formula	system	method	remark	result
HI* on Al/Ir-terminated IrAl(110)	-	rev-vdW-DF2	-	nearest surface Ir distance from adsorbate I 2.72 Å; I-H bond length of the adsorbed species 1.66 Å
HI adsorbate on the clean (111) surface of iridium	molecular adsorbate, areal density 0.98 nm⁻²	vdW-DF2	at best metastable, as a reacted form is lower in r2SCAN+rVV10	minimum I-Ir distance between adsorbate I and surface Ir 2.92 Å